Simulation summary

* Ni6InSb (space group P4/mmm), neutral Ni vacancy (next to 8 Ni and 4 Sb), 32-atom cell: GGA-PBEsol (remark: doubtful: the average over energy may be far from the value at the Fermi level itself, and can even change the other way) average DOS within approximately ±0.4 eV of the Fermi level 0.896 states/eV per atom
* B₂Nb (space group P3̄m1, No. 164): r2SCAN-L average DOS within approximately ±0.4 eV of the Fermi level 0.353 states/eV per atom
* Mg2La2Sb2N (space group I4/mmm), neutral N vacancy, 35-atom cell: HSE average DOS within approximately ±0.4 eV of the Fermi level 0.300 states/eV per atom
* Cu₃Sr (space group C2/m, No. 12), Ca-on-Sr substitution (20-fold site), sublattice concentration 1/9: r2SCAN+D3(BJ) average DOS within approximately ±0.4 eV of the Fermi level 0.425 states/eV per atom
* CoFe₃Ni₃Pt (space group P4mm, No. 99), Pd-on-Ni substitution (next to 4 Fe, 4 Ni and 4 Pt), sublattice concentration 1/12: GGA-PBEsol average DOS within approximately ±0.4 eV of the Fermi level 0.993 states/eV per atom, spin polarization around the Fermi energy -30.66 %, net spin magnetic moment per cell 46.23 μB, maximum site-projected spin moment 2.711 μB
* A15 PdV₃, Ru-on-Pd substitution, sublattice concentration 1/8: mBEEF average DOS within approximately ±0.4 eV of the Fermi level 1.182 states/eV per atom
* FeGe₂In₃Sc₃ (space group P31m, No. 157), neutral In-on-Sc antisite, cell size N_atoms = 27: vdW-DF2 average DOS within approximately ±0.4 eV of the Fermi level 0.491 states/eV per atom
* Au₂BaY (space group P4/mmm, No. 123), Ag-on-Au substitution, sublattice concentration 1/16: DFT-LDA average DOS within approximately ±0.4 eV of the Fermi level 0.752 states/eV per atom
* BaIn₃Zn (space group I4mm, No. 107), neutral Ba monovacancy, cell size N_atoms = 25: GGA-PBEsol average DOS within approximately ±0.4 eV of the Fermi level 0.413 states/eV per atom
* HfZrMoZn (space group P4mm), V substituting for Zr, 1 in 8: HSE average DOS within approximately ±0.4 eV of the Fermi level 0.682 states/eV per atom
* Au₂Ba₅Ga (space group Fmmm, No. 69), Li-on-Au substitution, sublattice concentration 1/8: vdW-DF-C09 average DOS within approximately ±0.4 eV of the Fermi level 0.952 states/eV per atom
* As₈Se₃ (space group R3̄m, No. 166), P-on-Se substitution (6-fold site), sublattice concentration 1/12: rVV10 average DOS within approximately ±0.4 eV of the Fermi level 0.126 states/eV per atom
* As₂GeLa₄ (space group I4̄2d, No. 122), In-on-Ge substitution, sublattice concentration 1/4: r2SCAN+SOC average DOS within approximately ±0.4 eV of the Fermi level 0.763 states/eV per atom
* Au₈In (space group C2/m, No. 12), neutral Au monovacancy (site 2 of 3), cell size N_atoms = 27: HSE average DOS within approximately ±0.4 eV of the Fermi level 0.245 states/eV per atom
* Al₅CoTa (space group P4/mmm, No. 123), Pd-on-Co substitution, sublattice concentration 1/4: HSE average DOS within approximately ±0.4 eV of the Fermi level 0.375 states/eV per atom
* CoGe₂Pt (space group P2₁/m, No. 11), neutral Co-on-Pt antisite, cell size N_atoms = 32: DFT-LDA average DOS within approximately ±0.4 eV of the Fermi level 0.399 states/eV per atom
* N₅NbZr₄ (space group R3̄m, No. 166), neutral Nb-on-Zr antisite (site 1 of 2), cell size N_atoms = 30: GGA-PBEsol average DOS within approximately ±0.4 eV of the Fermi level 0.321 states/eV per atom
* Nb12MoAl3 (space group Pmmm): optB86b-vdW average DOS within approximately ±0.4 eV of the Fermi level 1.008 states/eV per atom
* Sb₃Y₂Zr (space group I4/mmm, No. 139): r²SCAN average DOS within approximately ±0.4 eV of the Fermi level 0.384 states/eV per atom
* BaInP (space group P4/nmm, No. 129), neutral Ba monovacancy, cell size N_atoms = 24: r²SCAN average DOS within approximately ±0.4 eV of the Fermi level 0.444 states/eV per atom
* Fe₆Ga₆Mn (space group Immm, No. 71), neutral Ga monovacancy (10-fold site), cell size N_atoms = 26: r²SCAN average DOS within approximately ±0.4 eV of the Fermi level 0.459 states/eV per atom, spin polarization around the Fermi energy -25.42 %, net spin magnetic moment per cell 32.59 μB, maximum site-projected spin moment 3.974 μB
* NbO₈Sr₆ (space group Fm3̄m, No. 225), neutral O monovacancy (5-fold site), cell size N_atoms = 30: r²SCAN average DOS within approximately ±0.4 eV of the Fermi level 0.441 states/eV per atom
* Al₂Ir₂Mn₃Ti (space group P4̄m2, No. 115), Mo-on-Mn substitution (14-fold site), sublattice concentration 1/12: r²SCAN (remark: doubtful) average DOS within approximately ±0.4 eV of the Fermi level 0.668 states/eV per atom, spin polarization around the Fermi energy -41.81 %, net spin magnetic moment per cell 35.77 μB, maximum site-projected spin moment 3.525 μB
* C₃Ge₃Si₄Sn₂ (space group P1, No. 1), neutral C monovacancy (next to 3 Si and 1 Sn), cell size N_atoms = 24: r²SCAN average DOS within approximately ±0.4 eV of the Fermi level 0.134 states/eV per atom
* BaMnPF (space group P4/nmm): HSE average DOS within approximately ±0.4 eV of the Fermi level 0.249 states/eV per atom, spin polarization around the Fermi energy 25.79 %, maximum site-projected spin moment 3.475 μB
* Cu₂GeS₃ (space group Imm2, No. 44), Si-on-Cu substitution, 10% Si substitution: DFT-LDA average DOS within approximately ±0.4 eV of the Fermi level 0.129 states/eV per atom
* B1 CZr, Ca-on-Zr substitution, sublattice concentration 1/16: GGA-PBEsol average DOS within approximately ±0.4 eV of the Fermi level 0.240 states/eV per atom
* RhPdCuIn (space group F-43m), Zn substituting for In, 12.5% Zn: GGA-PBEsol average DOS within approximately ±0.4 eV of the Fermi level 0.463 states/eV per atom
* Ag₅Mg₆Sn (space group Immm, No. 71), As-on-Sn substitution, sublattice concentration 1/4: r²SCAN average DOS within approximately ±0.4 eV of the Fermi level 0.262 states/eV per atom
* Sc2S (space group P63mc), neutral N interstitial, 24-atom cell: HSE average DOS within approximately ±0.4 eV of the Fermi level 0.580 states/eV per atom
* rock-salt CHf (space group Fm3̄m, No. 225), Li-on-Hf substitution, sublattice concentration 1/16: GGA-PBEsol average DOS within approximately ±0.4 eV of the Fermi level 0.253 states/eV per atom
* Al₃Mo₂V₂ (space group R3̄m, No. 166), neutral Mo monovacancy, cell size N_atoms = 28: TM average DOS within approximately ±0.4 eV of the Fermi level 0.627 states/eV per atom